Computed values

Calculations on the (100) surface of RaAgPoF [P4/nmm] (4.7 Å film) with N12 yield a surface formation energy of 0.24 J/m².